r2SCAN+rVV10 gives the Au(100) [Fm3̄m]/Bi₂OS₂(001) [P4/nmm] interface (remark: this method failed a lab check: work of separation) a work of interfacial separation of 0.957 J/m².

r2SCAN+rVV10 with HSE06 band edges predicts that the BaF₂(110) [Fm3̄m]/Ca₂Si(011) [Pnma] interface has a band offset VBM(film) − VBM(substrate) of -7.70 eV and a band offset CBM(film) − CBM(substrate) of 0.459 eV.

r2SCAN+rVV10 gives Fd-3m MgAl2O4(110) on F-43m ZnSe(110) a work of interfacial separation of 0.995 J/m², a closest atomic contact across the interface of 1.97 Å and an interface dipole of -0.957 eV.

r2SCAN+rVV10 predicts that the V₃Sb(110) [Pm3̄n]/Sb₂Se₃(100) [Pnma] interface (remark: this method failed a lab check: work of separation) has a work of interfacial separation of 3.72 J/m².

r2SCAN+rVV10 with HSE06 band edges gives Pm-3m ScPt3(110) on Pbam PbZrO3(001) (remark: this method failed a lab check: a barrier's change between two metals on one substrate) a Schottky barrier height for electrons of 1.40 eV and a Schottky barrier height for holes of 2.13 eV.

r²SCAN predicts that the Al(Pd) alloy at 600 K has a free energy of grain boundary segregation of -0.352 eV, a segregation energy at the most favorable site of -0.528 eV and a ΔV per solute atom of -3.66 Å³.

HSE06 with r2SCAN's spin-orbit shift gives the 2D heterostructure BiTeCl/ZrSe₃ a theoretical Eg(bottom layer) of 1.22 eV and a theoretical Eg(top layer) of 1.54 eV.

r2SCAN+rVV10 gives the 2D heterostructure WSeS/MoS₂ an E_bind of 17.7 meV/Å^2, an interfacial distance of 3.39 Å and an interface dipole of -0.0195 eV.

r2SCAN+rVV10 with HSE06 band edges predicts that the Sr₂Si(010) [Pnma]/SiC₂N₄(111) [Pn3̄m] interface has a band offset VBM(film) − VBM(substrate) of 3.37 eV and a band offset CBM(film) − CBM(substrate) of -1.41 eV.

r2SCAN+rVV10 gives the Ag(100) [Fm3̄m]/K₂HgO₂(001) [I4/mmm] interface (remark: this method failed a lab check: work of separation) a work of interfacial separation of 0.327 J/m².

r2SCAN+rVV10 predicts that the CaNb₂O₄(100) [Pbcm]/YCuO₂(112̄0) [P6₃/mmc] interface has a work of interfacial separation of 1.42 J/m², a closest atomic contact across the interface of 2.08 Å and an interface dipole of 1.46 eV.

r2SCAN+rVV10 predicts that Im-3m W(110) on P42/nmc HfO2(100), fit 2 has a closest atomic contact across the interface of 2.05 Å and an interface dipole of 2.09 eV.